(CH3)2NNH2* dissociating to N(CH3)2* + NH2* on Ir(111) carrying 1.9 preadsorbed (EtCp) per square nanometre, lateral cell area: 1.61 nm² | optB88-vdW//rev-vdW-DF2 (remark: the same calculation in rev-vdW-DF2 missed its lab check on clean surfaces' barriers; any barrier to entering the layer is left out) | transition-state energy referenced to the vapor-phase reactant: -1.12 eV
hafnium zirconate (space group P21, no. 4), Zr-site Pt, ordered compound, μi set to the pure elements | hybrid DFT (HSE06) (remark: a hybrid suits this metal reservoir poorly; not checked against measurements) | defect formation energy at mid-gap: 10.45 eV | lowest-formation-energy charge state at midgap: 0.00 e | energy of formation for net charge +3 with the electron chemical potential at the VBM: 7.84 eV | energy of formation for net charge +1 with the electron chemical potential at the VBM: 9.41 eV | energy of formation for net charge 0 with the electron chemical potential at the VBM: 10.45 eV | energy of formation for net charge -1 with the electron chemical potential at the VBM: 13.33 eV
amorphous Ga-Zn mixed oxide with a molar Ga-to-Zn ratio of 1:2, Zn atom (with a share of the trapped electrons; neighbours O at 1.96 and 1.96 Å; nearest metal Zn at 2.37 Å; 4.57 Å from the defect) at interstitial H (charge -1; as a hydroxyl; nearest metals Zn at 2.4 Å, Zn at 2.4 Å, Ga at 2.5 Å, Zn at 2.9 Å and Zn at 3.1 Å) | HSE06 on r2SCAN geometries (remark: such values missed their lab check; a learned potential made the glass; metals trap two of the electrons, and in HSE06 such forms are almost never as stable as charge +1; includes a lasting rearrangement of the glass) | ⁶⁷Zn quadrupolar coupling constant C_Q: 44.8 MHz | EFG asymmetry parameter η: 0.47
Al(acac)(CH3)(ads) on Ru(10-11), acac: acetylacetonate | rev-vdW-DF2 | total net Bader charge summed over the adsorbate atoms: -0.08 e | change in work function due to adsorption of one adsorbate per 0.93 nm²: -0.80 eV | highest unscaled harmonic adsorbate frequency ω_max: 3065 cm-1
clean RuAl(110) surface, ordered monolayer of the phosphonic acid C4H11O3P (R-PO(OH)2 → RPO3H* + ½ H2, R = butyl), 3.19 molecules/nm², 2 per cell | optB88-vdW on rev-vdW-DF2 geometries (remark: not checked against measurements; r2SCAN+rVV10's magnetism here may be an artefact) | energy change per molecule on reaction of the gas with the uncoated surface (negative if energy is released): -2.52 eV
amorphous indium gallium zinc oxide with an atomic ratio of In:Ga:Zn = 1:1:2, Ga atom (bonded to 4 O; 2.84 Å from the defect) at an O vacancy with one H 4.3 Å away (charge -1; as H on metal; the missing O was bonded to 2 In and 2 Zn; the metals nearest to the vacant site are In at 1.7 Å, Zn at 1.9 Å, Zn at 2.0 Å, Zn at 2.6 Å and Zn at 3.3 Å) | DFT (r2SCAN) (remark: such values missed their lab check; a learned potential made the glass; it may ionize in a larger cell; metals trap two of the electrons, and in HSE06 such forms are almost never as stable as charge +1; includes a lasting rearrangement of the glass) | ⁷¹Ga NMR quadrupolar coupling parameter C_Q: -20.9 MHz | EFG asymmetry parameter η: 0.54
the aqueous oxidation of the Ge-Ge bond of GeH2(OH)-GeH3 (a cluster model of germanium) by H2O2 with F⁻, 3 further explicit waters, etchant at 1 mol/L, its parts already together, one-step oxidation | ωB97M-V/C-PCM//B3LYP-D4 (remark: this method missed its lab check) | relative Gibbs energy of the pre-reactive complex (25 °C, separated reactants as zero): 19.3 kJ mol⁻¹ | transition-state Gibbs free energy relative to separated reactants, formation of 2 Ge-O bonds with Ge-Ge and O-O cleavage and H transfer at 25 °C: 118.3 kJ mol⁻¹ | G(product complex) − G(separated reactants) at 25 °C: -351.9 kJ mol⁻¹
amorphous indium gallium zinc oxide with an atomic ratio of In:Ga:Zn = 3:2:1, O atom (bonded to 2 Ga and 1 Zn; 3.20 Å from the defect) at interstitial H (charge -1; as a hydroxyl; nearest metals Ga at 2.3 Å, Ga at 2.6 Å, Zn at 2.6 Å, Ga at 2.7 Å and In at 2.9 Å) | LAK on r2SCAN geometries (remark: such values missed their lab check; a learned potential made the glass; it may ionize in a larger cell; metals trap two of the electrons, and in HSE06 such forms are almost never as stable as charge +1) | ¹⁷O quadrupole coupling C_Q (eQV_zz/h): 4.65 MHz
MgO (space group Fm-3m), Sc on Mg's site next to a vacancy of O, in its lowest form at each charge | hybrid DFT (HSE06) (remark: the supercell may bias an open shell's anisotropy; not checked against measurements) | lowest (most negative or least positive) strain derivative of the formation energy among defect orientations, (001) biaxial tension, q = 0: -133 meV/% | (dE_f/dε_∥)_max over orientations, (001) biaxial strain, tension positive, q = 0: -68 meV/% | dE_f/dε for uniaxial stress ∥ [110] (ε > 0 in tension, q = 0, min. over orientations): -64 meV/% | strain derivative of the defect formation energy for uniaxial stress along [110] (tensile strain positive), charge state 0, maximum over defect orientations: -32 meV/%
Si dangling bond back-bonded to three C atoms near the interface of SiO2 on the polar (0001) and (000-1) faces of 4H-SiC, 0.8 Å into the 4H-SiC from interface 1, the Si face, (0001), of 4H-SiC against SiO2, total charge 0, reaction: Si-H + H′2 → Si-H′ + HH′ | r2SCAN+rVV10 (remark: one path at one site in one model; an end point may not be fully relaxed; the reactants have a lower arrangement; the same calculation in HSE06 missed its lab check) | E(initial) w.r.t. isolated passivated site (q = 0) + gas-phase H2: 0.02 eV
dissociation of Mo(NH2)(PF3)* into Mo(PF3)* and NH2* on Mo/N-terminated β-Mo2N(001) | optB88-vdW//rev-vdW-DF2 (remark: this method puts whole depositions too far uphill) | reaction energy with each species adsorbed separately: 0.54 eV
rhombohedral diantimony tritelluride, Sb-site Cr | hybrid DFT (HSE06) (remark: an unsure finite-size correction; spin-orbit coupling matters here, and is left out; less sure for a partly filled d or f shell; this method missed its lab check) | trap level Et − Ev (0/−1): 0.17 eV
clean, 2×1-reconstructed (001) face of silicon, band of the bend of OH bonded to Si (mixed with the Si-O stretch of OH bonded to Si; one mode per cell) at the reacting site after the step H2O(g) → OH* + H* (at the two atoms of one dimer (bare Si and bare Si)), A_cell = 2.4 nm² | DFT (PBEsol) (remark: not checked against measurements; the product may have lower forms) | IR intensity per cell from the dynamic dipole normal to the surface: 81 km/mol
fluorinated monoclinic HfO2(001), with 7.6 bridging F per nm², N atom (in H6NSi2; bonded to 2 Si, and to Hf of the surface) of reacted trisilylamine (split into H6NSi2 (on Hf) and SiH3 (on O)), coverage 0.95 per nm² | PBEsol ΔSCF on r2SCAN+rVV10 geometries (remark: its lab check passed, but had no case like this; one of several forms of this termination; the surface is metastable, as it has a lower form; other products may be lower) | N 1s BE (vs. E_vac of the adsorbate-free surface, one-point calibration to experiment): 402.46 eV
an O vacancy with added N near the interface of amorphous Al2O3 on amorphous InGaZnO4, 6.6 Å into the amorphous InGaZnO4 from interface 2 | TASK (remark: one site in one model; a metastable level in HSE06; the defect moves or rebonds away from this site; includes a wider rearrangement of the stack; an unsure charge correction; its depth differs with its charge; the same calculation in HSE06 missed its lab check) | thermodynamic transition level ε(+3/+2) relative to the valence band maximum of amorphous InGaZnO4: 1.42 eV
amorphous SiO2 with 4.1 Si-CH3 per nm², surface Si atom (bonded to 4 O; 3.1 Å below the adsorbate-free surface's top heavy atom) beside reacted Hf(OiPr)4 (split into C9H21HfO3 (on O) and C3H7O (on Si)), coverage 0.34 per nm² | r2SCAN on r2SCAN+rVV10 geometries (remark: one small patch, and a learned potential made the glass; other products may be lower) | ground-state q_Bader(Si): 3.23 e | final-state partial charge on Si from Bader analysis, including the charge of the core hole: 3.51 e